Simulation summary

Ba4Ag2Mn2O2(AsO3)(AsO4)3 in P1 by r2SCAN+U -> average Bader volume per Ag atom 19.1 Å3, average Bader volume per Ba atom 24.6 Å3, average Bader volume per Mn atom 7.9 Å3, average Bader volume per As atom 10.4 Å3, average Bader volume per O atom 14.5 Å3
HgIn5Br6 in C2/m by r2SCAN+rVV10 -> hole effective mass at 12° from [101] 0.55 mₑ, valence-band hole effective mass at an angle of 21° to c 3.1 mₑ, hole effective mass along [010] 3.6 mₑ